r²SCAN run on SrAl2SiC3 (space group P42/mmc) finished: net magnetic moment μ = 0.00 μ_B/atom
r2SCAN+rVV10 run on (100) VZnLiS4 surface (space group I-4) finished: ionization energy = 6.53 eV